| formula | system | functional | remark | result |
|---|---|---|---|---|
| a free-standing (010) film of 7 cation layers cut from polar orthorhombic (Pca21) HfO2 | polar axis c, bare | r²SCAN+rVV10 | not checked against measurements | mid-film polar off-centering as a proportion of bulk, measured along the bulk off-centering direction 108 %; size of the in-plane polar shift between the cation and anion sublattices in the middle of the film 0.309 angstrom; magnitude of the out-of-plane cation off-centering relative to the anions at the slab center 0.002 angstrom |
| free-standing (111) slab of polar orthorhombic (Pca21) Hf0.5Zr0.5O2 with 5 cation layers | polar axis along c, alternating Hf and Zr planes, 4 H2O adsorbed per 45 Å² surface cell on each side | r²SCAN+rVV10 | not checked against measurements | mid-film polar off-centering as a proportion of bulk, measured along the bulk off-centering direction 74 %; size of the in-plane polar shift between the cation and anion sublattices in the middle of the film 0.218 angstrom; mid-film polar displacement δ_z (cations relative to anions, z toward the positive face) 0.061 angstrom |
| free-standing (111) slab of polar orthorhombic (Pca21) ZrO2 with 3 cation layers | polar axis along c, 4 H2O adsorbed on each surface and 1 H⁺ transferred from the positive to the negative surface per 46 Å² cell | r²SCAN+rVV10 | not checked against measurements | mid-film polar off-centering as a proportion of bulk, measured along the bulk off-centering direction 102 %; size of the in-plane polar shift between the cation and anion sublattices in the middle of the film 0.232 angstrom; mid-film polar displacement δ_z (cations relative to anions, z toward the positive face) 0.184 angstrom |
| a free-standing (11-20) film of 10 cation layers cut from wurtzite (P63mc) ZnO | with 1 NH3 taken up on each face per 29 Å² cell | r²SCAN+rVV10 | not checked against measurements | mid-film polar off-centering as a proportion of bulk, measured along the bulk off-centering direction 100 %; size of the in-plane polar shift between the cation and anion sublattices in the middle of the film 0.624 angstrom; magnitude of the out-of-plane cation off-centering relative to the anions at the slab center 0.000 angstrom |
| unsupported (0001) nanosheet of 6 cation layers taken from the wurtzite polymorph of AlN (P6_3mc) | 2×2 supercell, 4 F⁻ adsorbed on the positive surface and as many H⁺ on the negative surface per 33 Å² cell | r²SCAN+rVV10 | not checked against measurements | mid-film polar off-centering as a proportion of bulk, measured along the bulk off-centering direction 115 %; size of the in-plane polar shift between the cation and anion sublattices in the middle of the film 0.000 angstrom; mid-film polar displacement δ_z (cations relative to anions, z toward the positive face) 0.675 angstrom |
| unsupported (0001) nanosheet of 3 cation layers taken from the wurtzite polymorph of GaN (P6_3mc) | 2×2 cell, with 1 × (N³⁻ added on the positive face and N³⁻ taken off on the negative face) per 35 Å² cell | r²SCAN+rVV10 | not checked against measurements | mid-film polar off-centering as a proportion of bulk, measured along the bulk off-centering direction 95 %; size of the in-plane polar shift between the cation and anion sublattices in the middle of the film 0.004 angstrom; mid-film polar displacement δ_z (cations relative to anions, z toward the positive face) 0.607 angstrom |